Task: estimate the r2SCAN result for cubic BN (F-43m) with Ge at 1.56% of the N positions and a dopant density of 1.3 × 10²¹ /cm³ (periodic array of neutral dopants, at the undoped r2SCAN lattice, a competing form, site symmetry -43m) (remark: not checked against measurements).
Answer: energy relative to the preferred form with site symmetry 3m 0.14 eV, mean nearest-neighbor distance of Ge 1.831 Å, displacement of Ge from the lattice site 0.00 Å and magnetic moment per dopant 1 μB

Task: estimate the r2SCAN result for InGaZnO4 (R3m) doped with selenium to 7.7×10²⁰ atoms/cm³ (1.56% of the oxygen sites) (crystal with Ga and Zn in separate layers, periodic array of neutral dopants, site beside 1 Ga and 3 Zn, at the undoped r2SCAN lattice, a competing form, moved to the site beside 1 Zn and 3 In, site symmetry 3m) (remark: not checked against measurements).
Answer: energy relative to the preferred form with site symmetry 3m 0.27 eV, mean nearest-neighbor distance of Se 2.450 Å, shortest nearest-neighbor distance of Se 2.246 Å, longest nearest-neighbor distance of Se 2.518 Å and displacement of Se from the lattice site 0.26 Å